Computed values

optB88-vdW gives Ni₂AgZn (Fm-3m, no. 225) (external pressure of 16 GPa) (remark: doubtful) a mean Fermi velocity ⟨v_F⟩ of 5.921 10⁵ m/s.
PBEsol predicts that CaLaCoCu (Amm2) (remark: doubtful) has a mean Fermi velocity ⟨v_F⟩ of 2.982 10⁵ m/s.
vdW-DF-C09 predicts that Pt3Rh (Pm-3m) (at 2 GPa) (remark: doubtful) has a mean Fermi velocity ⟨v_F⟩ of 3.165 10⁵ m/s.
LDA gives IrPt (Pmma) (remark: doubtful) a mean Fermi velocity ⟨v_F⟩ of 3.169 10⁵ m/s.
HSE06 predicts that Y₂RuTe (R-3m, no. 166) (remark: doubtful) has a mean Fermi velocity ⟨v_F⟩ of 2.740 10⁵ m/s.
r²SCAN predicts that BaNi (P63/mmc) (remark: doubtful) has a mean Fermi velocity ⟨v_F⟩ of 2.423 10⁵ m/s.
PBEsol+SOC predicts that SrZrPd₂ (P4/mmm, no. 123) (-1.5% equibiaxial strain in (001), other strain components zero) (remark: doubtful) has a mean Fermi velocity ⟨v_F⟩ of 3.996 10⁵ m/s.
HSE06 predicts that Sc₂RuPd (P4/mmm, no. 123) (with the lattice vectors of Sc₂RuNi) (remark: doubtful) has a mean Fermi velocity ⟨v_F⟩ of 7.135 10⁵ m/s.
optB88-vdW predicts that AuPd₂Zn (P4/mmm, no. 123) (remark: doubtful) has a mean Fermi velocity ⟨v_F⟩ of 5.468 10⁵ m/s.
PBEsol predicts that Al₂In (C2/m, no. 12) (remark: doubtful) has a mean Fermi velocity ⟨v_F⟩ of 13.59 10⁵ m/s.
MS-B86bl gives ordered ScGa₀.₅Al₀.₅ (Fm-3m, no. 225) (remark: doubtful) a mean Fermi velocity ⟨v_F⟩ of 3.671 10⁵ m/s.
PBEsol gives Er2BiTe (R-3m) (at 4.5 GPa) a mean Fermi velocity ⟨v_F⟩ of 0.422 10⁵ m/s, a spin polarization P close to the Fermi level of -96.44 % and a maximum site-projected spin moment of 2.494 μ_B.
r²SCAN predicts that TiPd (P4/nmm, no. 129) (remark: doubtful) has a mean Fermi velocity ⟨v_F⟩ of 2.335 10⁵ m/s.
OFR2 gives Ta₂NbIn (P4/mmm, no. 123) (remark: doubtful) a mean Fermi velocity ⟨v_F⟩ of 3.473 10⁵ m/s.
LDA gives CaZnGe2 (R-3m) (remark: doubtful) a mean Fermi velocity ⟨v_F⟩ of 5.100 10⁵ m/s.
SCAN gives Sn2CuIn (P4/mmm) (on the lattice of Ag2CuIn) (remark: doubtful) a mean Fermi velocity ⟨v_F⟩ of 11.78 10⁵ m/s.